Within r²SCAN+rVV10, C8H10Li4O13 (C2221) is found to have a hole effective mass along the a axis of 4.6 m_e and a hole eff. mass (b direction) of 31 m_e. Within r²SCAN, triclinic Tb2Cu(SO4)2(TeO3)2 (P-1, #2) is found to have an effective hole mass along a direction 11 degrees from the crystallographic b axis of 45 m_e. orthorhombic PbCuCmSe3 (Cmcm, #63) was studied in r²SCAN+rVV10, where its hole eff. mass (b direction) equals 1.2 m_e, its hole effective mass along the a axis equals 1.4 m_e and its hole mass parallel to the c-axis equals 3.5 m_e. Within r²SCAN, monoclinic Mg6Se5S (C2/m, #12) is found to have a hole effective mass mh* at 4° from the (100) normal of 0.68 m_e, a hole eff. mass (b direction) of 0.95 m_e and a valence-band hole effective mass at an angle of 4° to c of 1.2 m_e. MgZnSe2 (P3m1) was studied in r²SCAN, where its mh (∥ ab) equals 1.6 m_e and its hole mass parallel to the c-axis equals 1.7 m_e. Within r²SCAN+rVV10, monoclinic KSn2Se4 (Cm, #8) is found to have a hole mass along an axis tilted 18° from [101] of 1.6 m_e, a hole eff. mass (b direction) of 5.4 m_e and a hole mass along an axis tilted 10° from [10−1] of 6.1 m_e. Within r²SCAN+U, orthorhombic NiPa2O6 (Pnnm, #58) is found to have a hole eff. mass (b direction) of 6.4 m_e and a hole mass parallel to the c-axis of 10 m_e. orthorhombic Rb2CrTiS4 (Fddd, #70) was studied in r²SCAN+rVV10, where its hole effective mass along the a axis equals 2.7 m_e, its hole eff. mass (b direction) equals 21 m_e and its hole mass parallel to the c-axis equals 24 m_e. rhombohedral Sr13Y6F43 (R3, #146) was studied in r²SCAN, where its mh (∥ ab) equals 18 m_e and its hole mass parallel to the c-axis equals 29 m_e. tetragonal MgTi2O4 (I4_1/a, #88) was studied in r²SCAN+U, where its mh (∥ ab) equals 34 m_e and its hole mass parallel to the c-axis equals 6.6 m_e. monoclinic Ca3Ce2PuP6 (C2/m, #12) was studied in r²SCAN, where its hole eff. mass (b direction) equals 1.4 m_e, its hole mass along an axis tilted 15° from [10−1] equals 1.5 m_e and its hole mass along an axis tilted 15° from [101] equals 2.0 m_e. Within r²SCAN+U+rVV10, alpha-MnCl2·4H2O is found to have a hole eff. mass (b direction) of 45 m_e. Within r²SCAN+rVV10, AgIn5Se8 (C2) is found to have a hole mass along an axis tilted 10° from [101] of 0.52 m_e, a hole mass along an axis tilted 9° from [10−1] of 0.94 m_e and a hole eff. mass (b direction) of 1.2 m_e. Within r²SCAN+rVV10, LiCaYBr6 (P-31c) is found to have a mh (∥ ab) of 6.7 m_e and a hole mass parallel to the c-axis of 0.71 m_e. triclinic RaGa2SiS6 (P1, #1) was studied in r²SCAN, where its hole mass along an axis tilted 18° from [111] equals 1.2 m_e, its hole mass along an axis tilted 9° from [10−1] equals 3.6 m_e and its hole mass along an axis tilted 12° from [1−11] equals 4.4 m_e. Within r²SCAN+rVV10, monoclinic C14H8Br2 (P2_1, #4) is found to have a hole effective mass along the a axis of 2.0 m_e and a hole eff. mass (b direction) of 20 m_e. Within r²SCAN, monoclinic Sr6MgRu2O12 (C2/m, #12) is found to have a hole eff. mass (b direction) of 3.0 m_e, a mh at 3° to [100] of 3.7 m_e and a hole effective mass at 3° from the c* axis of 6.2 m_e. monoclinic Ba2MgCl6 (P2_1/c, #14) was studied in r²SCAN+rVV10, where its mh at 15° to [100] equals 1.4 m_e, its hole eff. mass (b direction) equals 6.4 m_e and its hole effective mass at 15° from the c* axis equals 9.2 m_e. Within r²SCAN+rVV10, tetragonal Sr2OSe (P4/nmm, #129) is found to have a mh (∥ ab) of 6.4 m_e and a hole mass parallel to the c-axis of 0.41 m_e. Within r²SCAN, rhombohedral CaTiN2 (R-3m, #166) is found to have a mh (∥ ab) of 0.32 m_e and a hole mass parallel to the c-axis of 0.90 m_e. Within r²SCAN, trigonal Ra3Cr2H12 (P-3m1, #164) is found to have a mh (∥ ab) of 40 m_e. Within r²SCAN+rVV10, triclinic C32H32N6O2 (P-1, #2) is found to have a hole eff. mass (b direction) of 21 m_e. Within r²SCAN, monoclinic Ag2WTe4O12 (C2/c, #15) is found to have a hole eff. mass (b direction) of 5.7 m_e, a hole mass along an axis tilted 14° from [101] of 17 m_e and a hole mass along an axis tilted 11° from [10−1] of 49 m_e. monoclinic GeO2 (C2, #5) was studied in r²SCAN, where its hole mass along an axis tilted 5° from [101] equals 3.2 m_e, its hole eff. mass (b direction) equals 11 m_e and its hole mass along an axis tilted 9° from [10−1] equals 23 m_e. Within r²SCAN, tetragonal Ga2AsS4 (P4/nnc, #126) is found to have a mh (∥ ab) of 1.8 m_e and a hole mass parallel to the c-axis of 8.4 m_e. Within r²SCAN+rVV10, monoclinic Na2LaYTe4 (P2/m, #10) is found to have a mh at 3° to [100] of 0.67 m_e, a hole eff. mass (b direction) of 0.77 m_e and a hole effective mass at 3° from the c* axis of 1.2 m_e. Within r²SCAN+U, BaCr2(SeO3)4 (P-1) is found to have an effective hole mass along a direction 3 degrees from the crystallographic b axis of 4.3 m_e, a hole mass along an axis tilted 9° from [10−1] of 8.5 m_e and a hole mass along an axis tilted 14° from [101] of 27 m_e. Within r²SCAN, CaLaPuO6 (P-31c) is found to have a mh (∥ ab) of 6.9 m_e and a hole mass parallel to the c-axis of 1.4 m_e. triclinic C28H34N8O4Se2 (P-1, #2) was studied in r²SCAN+rVV10, where its mh at 2° to [100] equals 2.8 m_e and its hole effective mass at 5° from the c* axis equals 23 m_e. Within r²SCAN+U, orthorhombic NiGaAlO4 (Imma, #74) is found to have a hole effective mass along the a axis of 0.88 m_e and a hole eff. mass (b direction) of 7.4 m_e. Within r²SCAN+rVV10, rhombohedral IrSe2F (R3m, #160) is found to have a mh (∥ ab) of 1.4 m_e and a hole mass parallel to the c-axis of 2.9 m_e. CoMn2O4 (P1) was studied in r²SCAN+U, where its effective hole mass along a direction 11 degrees from the crystallographic b axis equals 4.9 m_e, its hole mass along an axis tilted 17° from [101] equals 11 m_e and its hole mass along an axis tilted 23° from [10−1] equals 25 m_e.